Simulation summary

[DFT-PBEsol] CaAsO3 in R-3, #148: formation enthalpy = -2.02 eV per atom